{"formula": "SnGe6", "sg": "R-3m", "case": "neutral Ge vacancy (site 5 of 6), 42-atom cell", "xc": "GGA-PBEsol", "electronic DOS in a window of about ±0.4 eV centered on the Fermi energy [states/eV per atom]": 0.205}
{"formula": "beta-InSe", "case": "Fe atom occupying an In lattice site, 1 in every 16 substituted", "xc": "r2SCAN+D3(BJ)", "energy of substitution [eV]": 1.63}